Simulation summary

MgCu4In [F-43m, cubic]
functional: r2SCAN meta-GGA
clean-limit λL (r2SCAN, SOC-corrected where applicable): 34 nm
coherence length ξ of the defect-free superconductor from r2SCAN, with any correction for spin-orbit interaction: 5911 nm
λ⟨ω²⟩ (r2SCAN, with any SOC correction): 106 meV²
ω_log (r2SCAN, with any SOC correction): 13.7 meV

beta′-AgZn [Pm-3m]
functional: r2SCAN meta-GGA
clean-limit λL (r2SCAN, SOC-corrected where applicable): 24 nm
coherence length ξ of the defect-free superconductor from r2SCAN, with any correction for spin-orbit interaction: 10448 nm
λ⟨ω²⟩ (r2SCAN, with any SOC correction): 58 meV²
ω_log (r2SCAN, with any SOC correction): 9.1 meV

La6ZnSi2 [Immm, orthorhombic]
functional: r2SCAN meta-GGA
clean-limit λL (r2SCAN, SOC-corrected where applicable): 159 nm
coherence length ξ of the defect-free superconductor from r2SCAN, with any correction for spin-orbit interaction: 183 nm
λ⟨ω²⟩ (r2SCAN, with any SOC correction): 64 meV²
ω_log (r2SCAN, with any SOC correction): 7.1 meV

Sc3AsS2 [Immm, orthorhombic]
functional: r2SCAN meta-GGA
clean-limit λL (r2SCAN, SOC-corrected where applicable): 44 nm
ξ0 (clean limit): 1035 nm
λ⟨ω²⟩ (r2SCAN, with any SOC correction): 242 meV²
ω_log (r2SCAN, with any SOC correction): 21.4 meV

C15b ZrCu5
functional: r2SCAN meta-GGA
clean-limit λL (r2SCAN, SOC-corrected where applicable): 57 nm
coherence length ξ of the defect-free superconductor from r2SCAN, with any correction for spin-orbit interaction: 436 nm
λ⟨ω²⟩ (r2SCAN, with any SOC correction): 150 meV²
ω_log (r2SCAN, with any SOC correction): 15.8 meV

Ti3ZnN [Cmcm, orthorhombic]
functional: r2SCAN meta-GGA
clean-limit λL (r2SCAN, SOC-corrected where applicable): 71 nm
coherence length ξ of the defect-free superconductor from r2SCAN, with any correction for spin-orbit interaction: 834 nm
λ⟨ω²⟩ (r2SCAN, with any SOC correction): 369 meV²
ω_log: 25.1 meV

Sc6SiS5 [C2/m, monoclinic]
functional: r2SCAN meta-GGA
clean-limit λL (r2SCAN, SOC-corrected where applicable): 50 nm
coherence length ξ of the defect-free superconductor from r2SCAN, with any correction for spin-orbit interaction: 1630 nm
λ⟨ω²⟩ (r2SCAN, with any SOC correction): 264 meV²
ω_log: 22.9 meV

Ti6C2N [P4_2/mnm, tetragonal]
functional: r2SCAN meta-GGA
clean-limit λL (r2SCAN, SOC-corrected where applicable): 62 nm
coherence length ξ of the defect-free superconductor from r2SCAN, with any correction for spin-orbit interaction: 1131 nm
λ⟨ω²⟩ (r2SCAN, with any SOC correction): 588 meV²
ω_log (r2SCAN, with any SOC correction): 32.4 meV

La2Rh4Zn3 [Cmce, orthorhombic]
functional: r2SCAN meta-GGA
clean-limit λL (r2SCAN, SOC-corrected where applicable): 99 nm
coherence length ξ of the defect-free superconductor from r2SCAN, with any correction for spin-orbit interaction: 1291 nm
λ⟨ω²⟩ (r2SCAN, with any SOC correction): 64 meV²
ω_log: 10.5 meV

LiTi2S4 [C2/m, monoclinic]
functional: r2SCAN meta-GGA
clean-limit λL (r2SCAN, SOC-corrected where applicable): 80 nm
coherence length ξ of the defect-free superconductor from r2SCAN, with any correction for spin-orbit interaction: 973 nm
λ⟨ω²⟩ (r2SCAN, with any SOC correction): 243 meV²
ω_log (r2SCAN, with any SOC correction): 19.4 meV

SrAgIn4 [Cmcm]
functional: r2SCAN meta-GGA
clean-limit λL (r2SCAN, SOC-corrected where applicable): 53 nm
coherence length ξ of the defect-free superconductor from r2SCAN, with any correction for spin-orbit interaction: 1073 nm
λ⟨ω²⟩ (r2SCAN, with any SOC correction): 44 meV²
ω_log (r2SCAN, with any SOC correction): 7.3 meV
thermodynamic critical field μ₀H_c(T = 0 K): 4 mT

Ba2Cd6Ge3 [P-62m, hexagonal]
functional: r2SCAN meta-GGA
clean-limit λL (r2SCAN, SOC-corrected where applicable): 93 nm
coherence length ξ of the defect-free superconductor from r2SCAN, with any correction for spin-orbit interaction: 1643 nm
λ⟨ω²⟩ (r2SCAN, with any SOC correction): 57 meV²
ω_log (r2SCAN, with any SOC correction): 9.7 meV

Ti3Nb2Ge3 [P63/mcm]
functional: r2SCAN meta-GGA
clean-limit λL (r2SCAN, SOC-corrected where applicable): 89 nm
ξ0 (clean limit): 488 nm
λ⟨ω²⟩ (r2SCAN, with any SOC correction): 187 meV²
ω_log (r2SCAN, with any SOC correction): 17.5 meV

Dy3CS2 [Immm, orthorhombic]
functional: r2SCAN meta-GGA
clean-limit λL (r2SCAN, SOC-corrected where applicable): 53 nm
coherence length ξ of the defect-free superconductor from r2SCAN, with any correction for spin-orbit interaction: 2593 nm
λ × mean-squared phonon energy: 278 meV²
ω_log (r2SCAN, with any SOC correction): 16.9 meV

Ca2ScO3 [Immm, orthorhombic]
functional: r2SCAN meta-GGA
clean-limit λL (r2SCAN, SOC-corrected where applicable): 54 nm
coherence length ξ of the defect-free superconductor from r2SCAN, with any correction for spin-orbit interaction: 2692 nm
λ⟨ω²⟩ (r2SCAN, with any SOC correction): 515 meV²
ω_log (r2SCAN, with any SOC correction): 35.4 meV
clean-limit depairing current density: 1.27 MA/cm²

Ca2Al3 [Fdd2, orthorhombic]
functional: r2SCAN meta-GGA
clean-limit λL (r2SCAN, SOC-corrected where applicable): 81 nm
coherence length ξ of the defect-free superconductor from r2SCAN, with any correction for spin-orbit interaction: 1354 nm
λ⟨ω²⟩ (r2SCAN, with any SOC correction): 171 meV²
ω_log (r2SCAN, with any SOC correction): 17.4 meV

Ti4SiN2 [Cmcm, orthorhombic]
functional: r2SCAN meta-GGA
clean-limit λL (r2SCAN, SOC-corrected where applicable): 77 nm
coherence length ξ of the defect-free superconductor from r2SCAN, with any correction for spin-orbit interaction: 483 nm
λ⟨ω²⟩ (r2SCAN, with any SOC correction): 600 meV²
ω_log (r2SCAN, with any SOC correction): 31.2 meV
clean-limit depairing current density: 3.5 MA/cm²

Li2AgGa2 [R-3m]
functional: r2SCAN meta-GGA
clean-limit λL (r2SCAN, SOC-corrected where applicable): 35 nm
coherence length ξ of the defect-free superconductor from r2SCAN, with any correction for spin-orbit interaction: 2277 nm
λ⟨ω²⟩ (r2SCAN, with any SOC correction): 165 meV²
ω_log (r2SCAN, with any SOC correction): 12.5 meV

Ti3GaN [Cmcm, orthorhombic]
functional: r2SCAN meta-GGA
clean-limit λL (r2SCAN, SOC-corrected where applicable): 62 nm
coherence length ξ of the defect-free superconductor from r2SCAN, with any correction for spin-orbit interaction: 1321 nm
λ × mean-squared phonon energy: 409 meV²
ω_log (r2SCAN, with any SOC correction): 27.4 meV

Ti2GeC MAX phase [P6_3/mmc, hexagonal]
functional: r2SCAN meta-GGA
clean-limit λL (r2SCAN, SOC-corrected where applicable): 49 nm
coherence length ξ of the defect-free superconductor from r2SCAN, with any correction for spin-orbit interaction: 2860 nm
λ⟨ω²⟩ (r2SCAN, with any SOC correction): 466 meV²
ω_log: 24.6 meV

YCoAl2 [Cmcm, orthorhombic]
functional: r2SCAN meta-GGA
clean-limit λL (r2SCAN, SOC-corrected where applicable): 64 nm
coherence length ξ of the defect-free superconductor from r2SCAN, with any correction for spin-orbit interaction: 483 nm
λ⟨ω²⟩ (r2SCAN, with any SOC correction): 241 meV²
ω_log (r2SCAN, with any SOC correction): 19.2 meV

Ti2ZnN [Cmcm, orthorhombic]
functional: r2SCAN meta-GGA
clean-limit λL (r2SCAN, SOC-corrected where applicable): 77 nm
coherence length ξ of the defect-free superconductor from r2SCAN, with any correction for spin-orbit interaction: 333 nm
λ⟨ω²⟩ (r2SCAN, with any SOC correction): 541 meV²
ω_log: 24.1 meV

niobium germanium carbide MAX phase
functional: r2SCAN meta-GGA
clean-limit λL (r2SCAN, SOC-corrected where applicable): 51 nm
coherence length ξ of the defect-free superconductor from r2SCAN, with any correction for spin-orbit interaction: 1496 nm
λ⟨ω²⟩ (r2SCAN, with any SOC correction): 575 meV²
ω_log: 27.2 meV

Ca4Rh3 [C2/c, monoclinic]
functional: r2SCAN meta-GGA
clean-limit λL (r2SCAN, SOC-corrected where applicable): 102 nm
coherence length ξ of the defect-free superconductor from r2SCAN, with any correction for spin-orbit interaction: 2144 nm
λ × mean-squared phonon energy: 65.9 meV²
ω_log (r2SCAN, with any SOC correction): 11.3 meV